DFT results

[DFT-r2SCAN] Cu₄In₄PTe₇ [F4̄3m, #216]: formation energy = -0.3 eV per atom
[DFT-r2SCAN] calcium pyroarsenate [P1̄, #2]: magnetic moment = 0.0 μB per atom
[DFT-HSE06] CaMgS2 [R-3m]: calculated band gap = 3.8 eV
[RPBE] Pt5Au4B [Cmcm], (001) surface, slab: large: adsorption energy of C by RPBE = 4.09 eV, adsorption energy of CH3 by RPBE = 0.97 eV, adsorption energy of C less that of CH3 by RPBE = 3.13 eV
[DFT-r2SCAN] Tl2Zn3F8 [C2/m]: shear modulus = 11 GPa, Young's modulus = 31 GPa
[DFT-r2SCAN] (0001)-oriented Hf₆N₇ surface [P3̄m1, #164], slab: large: adsorption energy of F by r2SCAN = -1.22 eV
[r2SCAN+rVV10] LiBaMgGaSiN₄ [I4₁/a, #88]: bulk modulus = 125 GPa
[r2SCAN0] NbO(AsO₄) [P4/n, #85]: calculated band gap = 6.2 eV
[DFT-r2SCAN] Ba4P2S [I-42d]: magnetic moment = 0.0 μB per atom
[the study of doping limits (r2SCAN+rVV10, against HSE06's band edges)] CdIn2SnN4 [Pc]: p-type doping limit above the valence-band top = 1.97 eV, n-type doping limit below the conduction-band bottom = -1.72 eV
[DFT-HSE06] Bi₅InO₆(NO₃)₄F₂ [P2, #3]: calculated band gap = 3.8 eV
[DFT-r2SCAN] InGaS₂ [Pmn2₁, #31]: static permittivity that screens a point charge = 12.3